First-principles data

With r²SCAN+U, we obtain for B₂Ni₃O₆ kotoite a heat of formation of -1.90 eV atom⁻¹.

With r²SCAN+rVV10, we obtain for BN [R3m] a theoretical single-layer band gap of 5.20 eV and a theoretical monolayer direct band gap of 5.36 eV.

With DFT-HSE06, we obtain for a S vacancy (VS) in CuZn₃InS₅ (copper zinc indium sulfide) [P1] (1a site at (0.37, 0.2, 0.4)) (remark: further charges may be stable) a (+2/0) transition level above the valence band of 1.01 eV and a (+2/0) transition level below the conduction band of 1.16 eV.

With PBE0, we obtain for the Zr–N complex (ZrLa–NO) in A-La₂O₃ (remark: the host may rearrange around N_O–Zr_La(+5); N_O–Zr_La(+5) may not be converged) a metastable (+5/+4) transition level above the valence band of 2.02 eV.